Relaxed structures from a DFT study of these cases:
- bulk wurtzite GaN; stress-free
- bulk cubic perovskite SrNbO3; stress-free
- a shorted capacitor of wurtzite GaN (0001) between NbO2-ended SrNbO3(001) electrodes; 8 cation planes thick, cubic perovskite SrNbO3 strained to fit the film, single domain

They can include metastable forms, forms that only their symmetry keeps from distorting, and reference structures, such as a clean host or a free molecule. Many lattices were held, and may come from another functional. Learned potentials proposed many of the starting structures, and made any amorphous part.

A periodic stack of film and electrode (72 Ga, 72 N, 20 Nb, 55 O and 15 Sr atoms), relaxed in r2SCAN+rVV10 with its third lattice vector free:
234
Lattice="0 5.5101 0 -14.3157 2.7551 0 1.9808 -0.5856 36.1417" pbc="T T T"
Ga -9.43 5.471 0.018
Ga -6.425 5.518 -0.003
Ga -0.105 5.471 0.005
Ga -1.579 2.644 0.208
Ga -7.964 2.653 0.205
N -11.123 2.775 1.812
N -4.769 2.769 1.843
N -12.728 5.53 1.807
N 0.018 -0.001 1.954
N -9.552 5.511 1.963
N -6.341 5.506 1.954
N -3.194 5.506 1.951
N -7.941 2.755 2.099
N -1.595 2.753 2.099
Ga -12.705 3.698 2.502
Ga -11.147 6.452 2.505
Ga -4.767 0.942 2.56
Ga -1.589 0.888 2.616
Ga -9.567 3.679 2.593
Ga -6.326 3.682 2.605
Ga -3.21 3.682 2.601
Ga 0.031 3.678 2.588
Ga -7.944 6.401 2.618
N -4.767 0.943 4.518
N -12.712 3.693 4.471
N -9.555 3.682 4.536
N -6.341 3.686 4.548
N -3.192 3.686 4.545
N 0.02 3.681 4.53
N -11.14 6.448 4.473
N -1.588 0.912 4.554
N -7.947 6.424 4.556
Ga -12.71 5.516 5.15
Ga 0.02 0.012 5.152
Ga -11.143 2.762 5.15
Ga -7.948 2.767 5.157
Ga -4.764 2.763 5.196
Ga -1.586 2.766 5.155
Ga -9.556 5.524 5.157
Ga -6.348 5.525 5.181
Ga -3.188 5.523 5.182
N 0.01 0.017 7.102
N -11.133 2.767 7.101
N -7.943 2.774 7.11
N -4.763 2.768 7.136
N -1.585 2.773 7.107
N -12.715 5.523 7.1
N -9.541 5.53 7.107
N -6.349 5.527 7.126
N -3.179 5.526 7.127
Ga -1.583 0.937 7.748
Ga -12.721 3.689 7.743
Ga -9.537 3.69 7.736
Ga 0.006 3.69 7.741
Ga -11.13 6.443 7.747
Ga -7.944 6.447 7.749
Ga -4.764 0.935 7.777
Ga -6.353 3.691 7.763
Ga -3.171 3.69 7.766
N -4.763 0.936 9.722
N -1.587 0.936 9.698
N -12.728 3.687 9.688
N -9.532 3.687 9.687
N -6.352 3.69 9.711
N -3.175 3.69 9.714
N -0.004 3.691 9.691
N -11.129 6.439 9.698
N -7.939 6.443 9.701
Ga -0.005 0.015 10.339
Ga -11.13 2.777 10.308
Ga -7.94 2.77 10.339
Ga -12.734 5.525 10.319
Ga -9.527 5.523 10.328
Ga -4.764 2.773 10.365
Ga -1.59 2.767 10.355
Ga -6.35 5.523 10.36
Ga -3.171 5.527 10.357
N -0.011 0.007 12.288
N -11.135 2.775 12.253
N -7.935 2.768 12.287
N -4.764 2.768 12.315
N -1.594 2.758 12.306
N -12.746 5.514 12.264
N -9.518 5.518 12.282
N -6.34 5.516 12.31
N -3.167 5.523 12.3
Ga -11.142 6.435 12.835
Ga -12.735 3.675 12.894
Ga -9.535 3.666 12.895
Ga -0.015 3.687 12.933
Ga -7.919 6.449 12.931
Ga -4.744 0.927 12.965
Ga -1.594 0.925 12.977
Ga -6.35 3.682 12.969
Ga -3.176 3.697 12.962
N -11.156 6.414 14.756
N -4.739 0.93 14.904
N -1.583 0.923 14.93
N -9.548 3.646 14.854
N -12.741 3.669 14.853
N -6.36 3.682 14.928
N -3.169 3.704 14.898
N -0.015 3.692 14.89
N -7.915 6.454 14.889
Ga -12.746 5.511 15.432
Ga -9.542 5.511 15.35
Ga -11.154 2.736 15.463
Ga -0.006 0.004 15.567
Ga -7.954 2.783 15.573
Ga -4.737 2.767 15.56
Ga -1.607 2.766 15.567
Ga -6.31 5.524 15.56
Ga -3.175 5.514 15.713
N -9.619 5.632 17.251
N -12.634 5.539 17.414
N -4.662 2.78 17.492
N -1.576 2.779 17.507
N -6.272 5.546 17.523
Ga -11.132 6.772 17.514
N 0.106 0.023 17.573
N -7.999 2.82 17.584
Ga -12.54 3.693 17.937
Ga -7.949 6.424 17.979
Ga -4.539 0.895 18.167
Ga -1.648 0.906 18.2
Ga -3.118 3.862 18.223
Ga 0.051 3.623 18.254
Ga -6.262 3.678 18.274
Ga -9.393 4 18.315
N -11.035 3.216 19.132
N -8.506 5.282 19.484
Nb -2.955 5.762 20.495
O -1.345 1.699 20.877
Nb -5.662 3.108 20.854
Nb 0.016 3.091 20.891
Nb -11.328 3.073 21.058
O -7.017 1.719 21.193
O -4.214 1.711 21.218
O -1.387 4.434 21.22
O -12.842 4.504 21.172
Nb -8.484 5.807 21.204
O -12.838 7.231 21.23
O -4.253 4.431 21.404
O -9.941 7.218 21.496
O -6.951 4.379 21.562
O -9.951 4.435 21.677
Sr -0.028 0.341 22.82
Sr -2.791 3.048 22.831
Sr -11.517 5.832 23.042
Sr -5.526 5.847 22.98
Sr -8.411 3.049 23.131
O -2.671 0.499 23.322
O -0.004 2.979 23.317
O -11.669 3.073 23.267
O -5.665 2.84 23.431
O -8.182 5.928 23.375
O -9.932 4.433 25.091
O -4.269 4.514 25.15
Nb -11.401 3.075 25.181
Nb 0.054 3.06 25.245
Nb -2.775 5.825 25.177
O -9.961 7.19 25.158
Nb -5.636 3.057 25.28
O -1.436 4.375 25.295
Nb -8.509 5.816 25.259
O -12.863 7.227 25.344
O -7.108 4.388 25.437
O -12.765 4.514 25.407
O -1.297 1.614 25.489
O -4.151 1.718 25.48
O -7.06 1.675 25.612
Sr -11.407 5.818 27.242
Sr 0.051 0.298 27.26
O -11.257 3.065 27.253
Sr -8.517 3.057 27.286
Sr -2.779 3.054 27.274
O 0.045 3.146 27.303
O -5.445 3.21 27.33
O -2.816 5.678 27.32
O -8.741 5.765 27.279
Sr -5.582 5.81 27.294
O -7.037 1.644 29.059
O 1.348 1.515 29.174
O -4.277 1.595 29.246
O -1.484 1.836 29.202
O -7.139 4.384 29.182
O -12.617 7.01 29.231
O -9.789 1.864 29.329
Nb -11.37 3.068 29.303
Nb 0.089 3.064 29.35
O -10.103 4.61 29.35
O -1.178 4.606 29.315
Nb -8.525 5.836 29.308
Nb -2.766 5.817 29.336
Nb -5.637 3.045 29.355
O -4.12 4.358 29.408
O -5.721 3.027 31.248
O -11.462 3.066 31.249
O -8.387 5.836 31.231
O -2.74 0.361 31.256
O 0.098 3.036 31.257
Sr -11.435 5.83 31.448
Sr 0.069 0.312 31.544
Sr -8.443 3.072 31.453
Sr -2.771 3.061 31.532
Sr -5.627 5.819 31.544
O -9.925 4.45 33.002
O -9.931 7.197 33.007
O -7.071 1.695 33.133
O -4.228 1.692 33.137
O 1.513 1.699 33.129
O -4.228 4.443 33.118
O -1.34 4.442 33.144
O -7.049 4.454 33.132
O 1.49 4.453 33.136
O -1.332 1.685 33.165
Nb -11.367 3.07 33.387
Nb -8.517 5.826 33.416
Nb -2.776 5.817 33.445
Nb -5.696 3.059 33.717
Nb 0.133 3.056 33.723
N -10.805 3.071 35.337
N -9.083 5.828 35.349
N -2.788 5.826 35.419
N -7.372 3.087 35.492
N -4.518 3.083 35.482
N -1.056 3.08 35.489
N 1.789 3.082 35.487
N 0.38 0.357 35.584
N -5.957 5.87 35.591
Ga -9.063 2.238 35.967
Ga -2.786 2.248 35.994
Ga -10.836 4.987 35.959
Ga -1.129 4.928 36.135
